1. SnZr3SeTe7 (space group Pm): HSE06+D3(BJ) cell volume per atom 28.3 Å³/atom